crystal, system, method, remark, result
bare TiN(100), "GaCl3 adsorbed on a full inhibitor layer of aniline (bound by aniline → C6H6N* + ½ H2; 4.5 per nm²), less one molecule per cell,, 1.78 nm² cell", transition-state theory on rev-vdW-DF2//r²SCAN+rVV10, not checked against measurements; with estimated vibrations, Arrhenius activation energy of molecular desorption at 250 °C 1.48 eV; log10 of the molecular desorption rate constant in s⁻¹ at 150 °C -0.1; log10 of the molecular desorption rate constant in s⁻¹ at 250 °C 3.2; log10 of the molecular desorption rate constant in s⁻¹ at 350 °C 5.5
"native oxide of molybdenum, modeled as amorphous MoO3 with 4.1 OH per nm²", "MoO2Cl2 adsorbed on a full inhibitor layer of pyridine (bound by pyridine → C5H4N* + H*; 2.0 per nm²), less one molecule per cell,, in-plane cell area 1.46 nm²", transition-state theory on optB88-vdW//r²SCAN+rVV10, not checked against measurements; a better pose may have been missed; its electronic state is in doubt; one patch of a glass that a learned potential made; with estimated vibrations, Arrhenius activation energy of molecular desorption at 400 °C 1.15 eV; log10 of the molecular desorption rate constant in s⁻¹ at 250 °C 7.0; log10 of the molecular desorption rate constant in s⁻¹ at 400 °C 9.5; log10 of the molecular desorption rate constant in s⁻¹ at 550 °C 11.0
"chlorinated monoclinic HfO2(-111), with 2.3 terminal Cl and 6.9 bridging Cl per nm²", "aniline adsorbed, 1.31 nm² cell", transition-state theory on optB88-vdW//r²SCAN+rVV10, not checked against measurements; includes the strain of a crowded layer, Arrhenius activation energy of molecular desorption at 250 °C 0.64 eV; log10 of the molecular desorption rate constant in s⁻¹ at 150 °C 9.5; log10 of the molecular desorption rate constant in s⁻¹ at 250 °C 11.0; log10 of the molecular desorption rate constant in s⁻¹ at 350 °C 11.9; log10 of the molecular desorption rate constant in s⁻¹ at 450 °C 12.6
"Si(100)-(2×1), with one H on each dimer atom, carrying the product of RuO4 → RuO3* + O* (with further changes of bonds, opening one of the surface's Si-Si bonds, with one of its O inserted into a bond of the surface)", "H2 adsorbed, in-plane cell area 1.18 nm²", transition-state theory on HSE06-D3(BJ)//r²SCAN+rVV10, not checked against measurements; the precursor's own reaction is doubtful; the reference surface relaxed to a lower form, Arrhenius activation energy of molecular desorption at 250 °C 0.00 eV; log10 of the molecular desorption rate constant in s⁻¹ at 150 °C 12.5; log10 of the molecular desorption rate constant in s⁻¹ at 250 °C 12.5; log10 of the molecular desorption rate constant in s⁻¹ at 350 °C 12.5; log10 of the molecular desorption rate constant in s⁻¹ at 450 °C 12.5
"CoSi2(111) (bare, Si-Co-Si termination)", "MoCl5 adsorbed on a full inhibitor layer of aniline (bound by aniline → C6H6N* + H*; 3.6 per nm²), in-plane cell area 1.10 nm²", transition-state theory on r²SCAN+rVV10, "not checked against measurements; the adsorbed precursor is ionized, so this holds only at about one per cell; with estimated vibrations", "Arrhenius activation energy of molecular desorption at 400 °C 1.02 eV; log10 of the pre-exponential for desorption of the adsorbed molecule without reaction, in s⁻¹, at 400 °C 16.8; log10 of the molecular desorption rate constant in s⁻¹ at 250 °C 7.0; log10 of the molecular desorption rate constant in s⁻¹ at 400 °C 9.2; log10 of the molecular desorption rate constant in s⁻¹ at 550 °C 10.6"
W(110) with a (2×1) overlayer of 0.5 ML O in threefold hollow sites, "bis(ethylcyclopentadienyl)ruthenium adsorbed on a full inhibitor layer of butanethiol (bound by BuSH → C4H9S* + ½ H2; 5.3 per nm²), in-plane cell area 1.70 nm²", transition-state theory on optB88-vdW//r²SCAN+rVV10, not checked against measurements; with estimated vibrations, Arrhenius activation energy of molecular desorption at 250 °C 0.70 eV; log10 of the molecular desorption rate constant in s⁻¹ at 150 °C 9.8; log10 of the molecular desorption rate constant in s⁻¹ at 250 °C 11.5; log10 of the molecular desorption rate constant in s⁻¹ at 350 °C 12.5
amorphous SiO2 with 4.1 OH per nm², "GaCl3 adsorbed on a full inhibitor layer of (dimethylamino)trimethylsilane (bound by SiMe3(NMe2) + H* → SiC3H9* + C2H7N; 2.8 per nm²), 1.45 nm² cell", transition-state theory on HSE06-D3(BJ)//r²SCAN+rVV10, not checked against measurements; one patch of a glass that a learned potential made; the slab has a lower form; with estimated vibrations, Arrhenius activation energy of molecular desorption at 250 °C 0.78 eV; log10 of the molecular desorption rate constant in s⁻¹ at 150 °C 8.8; log10 of the molecular desorption rate constant in s⁻¹ at 250 °C 10.6; log10 of the molecular desorption rate constant in s⁻¹ at 350 °C 11.8
bare (111) face of copper, "RuO4 adsorbed on a full inhibitor layer of butyl(dimethylamino)dimethylsilane (bound by SiMe2(nBu)(NMe2) → SiC8H20N* + ½ H2; 1.3 per nm²), in-plane cell area 1.48 nm²", transition-state theory on r²SCAN+rVV10, not checked against measurements; with estimated vibrations, "Arrhenius activation energy of molecular desorption at 250 °C 4.07 eV; log10 of the pre-exponential for desorption of the adsorbed molecule without reaction, in s⁻¹, at 250 °C 17.0; log10 of the molecular desorption rate constant in s⁻¹ at 150 °C -31.4; log10 of the molecular desorption rate constant in s⁻¹ at 250 °C -22.2; log10 of the molecular desorption rate constant in s⁻¹ at 350 °C -15.9"